DFT-HSE06 gives a substitutional sulfur impurity at the oxygen site (S_O) in B-Ta2O5 (Wyckoff 4e, CN = 2 (Ta), ⟨d⟩ = 1.91 Å, μ = μ(pure element) for each species) (remark: not checked against measurements) a formation energy for EF in the middle of the band gap of 4.05 eV, a favoured charge state with the Fermi energy at the middle of the band gap of 0.00 e, a defect formation energy of the 0 charge state for EF at the valence band edge of 4.05 eV and a defect formation energy of the -1 charge state for EF at the valence band edge of 8.65 eV. DFT-r2SCAN predicts that an O atom (bonded to 1 In, 2 Ga and 1 Zn; 3.55 Å from the defect) at interstitial H (charge -1; as H on metal; nearest metals In at 1.8 Å, In at 2.8 Å, Zn at 3.1 Å, Ga at 3.1 Å and Zn at 3.3 Å) in non-crystalline InGaZnO4 formed by cooling at 270 kelvin per picosecond (remark: not checked against measurements; a learned potential made the glass; usually not the lowest form at this charge; without the cell's charged background, about 0.2 eV higher per unit of positive charge; with the core hole its sign may differ) has an initial-state ΔBE(O 1s) vs. the O mean in the defect-free film of 0.41 eV and an O 1s binding energy shift in the initial-state approximation, relative to the same atom without the defect of -0.06 eV.